Sb2SSeI2 (Pmn21), +1.2% uniaxial strain along [010] by PBE+D4 -> electron effective mass m* 0.32 m0
Li2TaNbO6 (R3), +2.4% biaxial strain in the (0001) plane, other dimensions held by DFT (r2SCAN) (remark: doubtful) -> electron effective mass m* 1.31 m0
Y3AlN4 (P3m1) by DFT (PBEsol) -> electron effective mass m* 0.32 m0
GeS2 (Ibam), +2.4% biaxial strain in the (001) plane by rVV10 -> electron effective mass m* 0.64 m0
Ruddlesden-Popper Sr2TiO4 (I4/mmm), at 2 GPa by GLLB-SC (remark: doubtful) -> electron effective mass m* 0.77 m0
Zn2GaAl3O8 (Cm), +0.75% biaxial strain in the (001) plane by DFT (PBE) -> electron effective mass m* 0.29 m0
Ti2N2O (Cc), -2.4% biaxial strain in the (001) plane by DFT (PBE) (remark: doubtful) -> electron effective mass m* 1.64 m0
Cd2Nb2O7 (Fd-3m) by DFT (PBEsol) -> electron effective mass m* 0.32 m0
ordered Zr0.25Hf0.75O2 (Immm) by PBE+U -> electron effective mass m* 0.86 m0
Sc5In2GaN8 (Cm), +1.5% uniaxial strain along [100], other dimensions held by LAK -> electron effective mass m* 0.48 m0
YScInN3 (Cm) by DFT (PBEsol) -> electron effective mass m* 0.31 m0
SrZnO2 (P4/mmm) by DFT (r2SCAN) -> electron effective mass m* 0.12 m0
SnWO5 (I4mm), at 6 GPa by DFT (PBE) -> electron effective mass m* 1.31 m0
Na2TaNbO6 (Pmm2), at 12 GPa by DFT (r2SCAN) (remark: doubtful) -> electron effective mass m* 0.43 m0
TlVC2 (R3m) by DFT (PBEsol) -> electron effective mass m* 0.21 m0
NaLaHf2O6 (P4/mmm) by DFT (PBE) (remark: doubtful) -> electron effective mass m* 1.30 m0
PbB2GeO6 (R-3) by DFT (PBEsol) -> electron effective mass m* 0.57 m0
SiPCl (P1) by r2SCAN+D3(BJ) (remark: doubtful) -> electron effective mass m* 0.84 m0
kochkarite (PbBi4Te7) (P-3m1), +0.8% uniaxial strain along [11-20] by PBE+D3(BJ) -> electron effective mass m* 0.11 m0; vs lab value: PbBi4Te7 (P-3m1): electron mass = 0.29 m_e (strongly degenerate n-type, plasma edge reflectivity)
GaAl6P7 (Cm), -2% biaxial strain in the (010) plane by DFT (PBEsol) -> electron effective mass m* 0.32 m0
HgZn2Te3 (P63mc) by DFT (PBEsol) (remark: doubtful: the gap is so narrow that the bands may be inverted) -> electron effective mass m* 0.03 m0
Ga2Al3P3As2 (Cm), -1.5% biaxial strain in the (100) plane by DFT (PBE) -> electron effective mass m* 0.35 m0
ordered W0.5Mo0.5S2 (P-6m2), +1% uniaxial strain along [11-20] by PBE+D3(BJ) (remark: doubtful) -> electron effective mass m* 0.57 m0
CsCl-type TlBr by DFT (PBE) -> electron effective mass m* 0.21 m0; vs lab value: electron mass = 0.525 m_e (CsCl structure, polaron mass, R point)